## HfTiNiSi3 (#38)
HSE06 results
remark: doubtful: it includes the strain energy of another functional's geometry
heat of formation: -0.50 eV/atom

## ScTiNi4Al2 (#123), Al-site Cd (CdAl) (14-fold site), 1 in 8
PBEsol results
average DOS within approximately ±0.4 eV of the Fermi level: 0.675 states/eV per atom